{"compound": "bare Al(111) substrate", "system": "ordered monolayer of the thiol C2H6S (R-SH → RS* + ½ H2, R = ethyl), molecules packed at 3.63 per nm², 1 to a cell", "method": "rev-vdW-DF2", "remark": "not checked against measurements", "substrate work function before coating [eV]": 4.25}